With ωB97M-V/SMD//B3LYP-D4 with 12 explicit outer waters, we obtain for the aqueous equilibrium [Y(C3H2O4)(H2O)5]⁺ + C3H2O4²⁻ ⇌ [Y(C3H2O4)2(H2O)5]⁻ (ligand, in any protonation state: malonate) (remark: this method missed its lab check; the method's mean absolute error on like measurements is 2.5 log units) a log K for binding at 25 °C of 3.4 and a standard Gibbs energy of reaction (ΔrG°) at 25 °C of -19.2 kJ mol⁻¹.
With HSE, we obtain for a Si dangling bond (backed by three N) with P in place of the Si near the interface of SiO2 on Si3N4 (model 2) (2.3 angstroms inside the Si3N4 (amorphous) from interface 1) (remark: one site in one model; a metastable level; the defect moves or rebonds away from this site; its depth differs with its charge; this method missed its lab check) a Fermi level above the amorphous Si3N4 VBM at which charge states -1 and -2 have equal formation energy of 2.87 eV.
Calculations on the ligand redistribution Ti(CH3)3Br(g) + Al(CH3)3(g) → Ti(CH3)4(g) + Al(CH3)2Br(g) with ωB97X-D3(BJ) yield a length of the newly formed Ti–C bond in the first product of 2.06 angstrom, a Mayer bond order of the new Ti-C bond in the first product of 1.09, a partial atomic charge (Hirshfeld) on Ti in product 1 of 0.56 e, an Al-Br bond length in the second product (bond formed by the reaction) of 2.27 angstrom, an Al-Br Mayer BO (bond formed, product 2) of 1.12 and a Hirshfeld charge on Al in the second product of 0.55 e.
Calculations on the first transition state for Si-N bond cleavage in the silicon nitride cluster model Si(NH2)3-NH2 by HF in water (6 further explicit waters, etchant at 1 mol/L, associative path; at this point: Si-F forms) with ωB97M-V/SMD//B3LYP-D4 yield a Si(central)–N(leaving) Wiberg index of 0.56, an IAO partial charge of the central Si of 1.76 e, an IAO charge q(N) of the leaving atom of -0.78 e and a forming-bond Si–F Wiberg index of 0.15.
With HSE, we obtain for the point defect H_As in cubic Al8SbAs7 in F-43m (site 24g of an ordered alloy, 4 Al neighbours, ⟨d⟩ = 2.47 Å) a r_min(H–Al), charge state q = -2 of 1.63 angstrom and a Δr(H) from the lattice site, q = -2 of 1.15 angstrom.
Calculations on the band of the antisymmetric Mo-O stretch of O bonded to C and three Mo (one mode per cell) at the reacting site before the step OMe* → H2C=O* + H* (earlier: OMe is adsorbed alone) on bare Mo(110) (1.1 nm² cell) with GGA-PBEsol (remark: not checked against measurements) yield an IIR per cell (E ⊥ surface) of 0.0 km/mol.
With PBEsol on r2SCAN geometries, we obtain for dissolved Bi in NbAl3 in I4/mmm (rich limits set by the pure elements or spontaneous vacancies, ignoring other compounds) (remark: the same calculation in r2SCAN missed its lab check) an equilibrium activation energy for diffusion by the Al vacancy mechanism, relative to its most stable site (Nb-rich limit) of 1.94 eV and an activation energy for Al-vacancy-mediated diffusion at equilibrium under Al-rich conditions, referenced to the most stable site of 2.50 eV.
Calculations on the H-decorated Σ9 (114)[1-10] symmetric tilt grain boundary in fcc Cu (interstitial segregant, 3.69 atoms/nm² of boundary) with r2SCAN + Landauer transport (remark: this method missed its lab check on pure metals' clean boundaries; a lower structure may exist; may not be converged) yield a change in specific resistance relative to the clean grain boundary of 0.101 fΩ m², an ASR (area-specific resistance) of 0.219 fΩ m², a 1 − T̄ (T̄ = mean electron transmission probability) of 19.9 % and a Landauer G/A of 0.9073 ×10¹⁵ S/m².
With PBEsol on HSE06 geometries, we obtain for Au on Ge's site in diamond-cubic Ge in Fd-3m (at the measured lattice, charge -2, spin 1/2, about Cs symmetry, nucleus: Ge with 3 Ge at 2.41 to 2.46 Å and 1 Au at 2.42 Å, 3.89 Å from the atom with the most spin, mean of 2 alike) (remark: not a gapped ground state in this method; sensitive to the k-mesh; the isotropic part lacks core polarization) a ⁷³Ge isotropic HF parameter a of -8.06 MHz and a ⁷³Ge anisotropic hf coupling A_aniso (A∥ = A_iso + 2A_aniso) of -1.51 MHz.
With r2SCAN+rVV10, we obtain for an O atom (in C5H7O2; bonded to C, and to Ir of the surface; O-C 1.26 Å, O-surface Ir 2.16 Å) of the adsorbed product of the step Cu(acac)2 → Cu(acac)* + acac* on bare Ir(111) (coverage 0.98 per nm²) (remark: the product may have lower forms) a vertical position with respect to the top non-H surface atom prior to adsorption of 2.2 angstrom.
With DD-r2SCAN, we obtain for As on Ga's site next to Mg on Ga's site in zinc-blende GaAs in F-43m (in its lowest form at each charge) a relaxation volume at charge +1, Fermi level at the top of the valence band of 11.8 Å³, a trace of the relaxation volume tensor for q = +1, EF at the CBM of 30.0 Å³, a biaxial strain coefficient of the defect formation energy ((001) plane, tensile positive), lowest value over all orientations, charge state +1, Fermi energy at the valence-band edge of -68 meV/%, a maximum dE_f/dε over defect orientations for biaxial tensile strain in the (001) plane, q = +1, EF at the VBM of -60 meV/%, a strain derivative of the defect formation energy for uniaxial stress along [110] (tensile strain positive), charge state +1, EF at the VBM, minimum over defect orientations of -33 meV/% and a strain coefficient of the formation energy (tension positive) for uniaxial loading along [110] with free lateral relaxation, most positive over orientations, charge +1, Fermi level at EV of -29 meV/%.
Calculations on the point defect Cl_i in tetragonal WSi2 in I4/mmm (in 1 bar HCl + 1 bar H2, provided no compound precipitates) with r²SCAN (remark: not checked against measurements) yield a common logarithm of the equilibrium Cl-to-host atom ratio in solid solution at 100 °C of -138.7, a common logarithm of the equilibrium Cl-to-host atom ratio in solid solution at 400 °C of -79.3 and a common logarithm of the equilibrium Cl-to-host atom ratio in solid solution at 800 °C of -51.6.
With LAK on r2SCAN geometries, we obtain for an O atom (bonded to 2 In and 1 Ga; 3.63 Å from the defect) at an O vacancy (charge +2; the missing O was bonded to 3 In and 1 Ga; nearest metals Ga at 2.0 Å, In at 2.3 Å, In at 2.7 Å, In at 2.8 Å and In at 3.1 Å) in amorphous oxide of In and Ga in the atomic ratio 3:1 (remark: such values missed their lab check; a learned potential made the glass) a NQCC C_Q for ¹⁷O of 4.85 MHz.
With optB88-vdW//rev-vdW-DF2, we obtain for the reaction Cu(C2H5)* → Cu* + C2H5* on Al/Cu-terminated θ-CuAl2(101) (remark: this method puts whole depositions too far uphill) a reaction energy at infinite separation of the adsorbed species of -0.29 eV.
Calculations on the F_O–H_i center in zircon-type ZrSiO4 (charge 0, C1 symmetry, atom: the defect's F, with 1 H, 1 Si, 2 Zr and 4 O as neighbours) with r²SCAN yield a largest eigenvalue of the on-site force-constant matrix (all other atoms held fixed) of 10.4 eV/Å², a self-force constant along the middle principal axis with the rest of the lattice frozen of 8.94 eV/Å² and an on-site IFC (softest axis, other atoms fixed) of 7.02 eV/Å².
With HSE, we obtain for the In_Hf–Lu_Hf center in monoclinic HfO2 (charge -1, spin 1/2, about C1 symmetry, nucleus: O with 3 Hf at 2.05 to 2.15 Å, 2.65 Å from the atom with the most spin) (remark: this charge is never the stable one) a p contribution to the site's PAW-sphere spin magnetisation of 0.069 electrons.